The (101̄0) facet of ZrCrGe (zirconium chromium germanide) (P6̄2m, hexagonal) (5.8 Å film) was studied in hybrid DFT (HSE06) (remark: doubtful: it includes the strain energy of another functional's geometry), where its surface energy per unit area equals 2.23 J m⁻².

Within DFT-PBEsol, the (010) facet of Au₃Sb₂ (gold antimonide) (Pbam, orthorhombic) (8.4 Å film) is found to have a surface energy per unit area of 0.48 J m⁻².

Within DFT (r2SCAN), the (110) facet of intermetallic CoPt₃Cu₂ (Pmm2, orthorhombic) (6.5 Å film) is found to have a surface energy per unit area of 1.62 J m⁻².

Within MACE-MPA-0 (machine-learned potential), the (112̄0) facet of Hf₃RhS₆ (hafnium rhodium sulfide) (R3̄, rhombohedral) (6.1 Å film) is found to have a surface energy per unit area of 0.55 J m⁻².

The (112̄0) facet of SrZnBiH (strontium zinc bismuth hydride) (P3m1, trigonal) (13.5 Å film) was studied in DFT (LDA) (remark: doubtful: it includes the strain energy of another functional's geometry), where its surface energy per unit area equals 0.71 J m⁻².

The (100) surface of RaI4 (P-1) (17.4 Å film) was studied in DFT (r2SCAN) (remark: doubtful: it includes the strain energy of another functional's geometry), where its surface energy per unit area equals 0.14 J m⁻².

The (112̄0) facet of Y₂HfN₃ (yttrium hafnium nitride) (P3̄m1, trigonal) (10.0 Å film) was studied in DFT (r2SCAN), where its surface energy per unit area equals 2.52 J m⁻².

Within r2SCAN+SOC, the (100) facet of intermetallic TiPt₈ (I4/mmm, tetragonal) (16.6 Å film) (remark: doubtful: it includes the strain energy of another functional's geometry) is found to have a surface energy per unit area of 2.30 J m⁻².

Within DFT (LDA), the (100) facet of intermetallic AgCu₆ (Immm, orthorhombic) (6.6 Å film) (remark: doubtful: it includes the strain energy of another functional's geometry) is found to have a surface energy per unit area of 2.24 J m⁻².

Within DFT-PBEsol, the (11-20) surface of SrNiH6 (R-3m) (7.0 Å film) is found to have a surface energy per unit area of 0.68 J m⁻².

The (100) facet of intermetallic La₂AgCu (Pmn2₁, orthorhombic) (7.0 Å film) was studied in BEEF-vdW (remark: doubtful: it includes the strain energy of another functional's geometry), where its surface energy per unit area equals 0.88 J m⁻².

Within hybrid DFT (HSE06), the (110) facet of chalcopyrite CuBSe₂ (I4̄2d, tetragonal) (7.4 Å film) is found to have a surface energy per unit area of 0.25 J m⁻².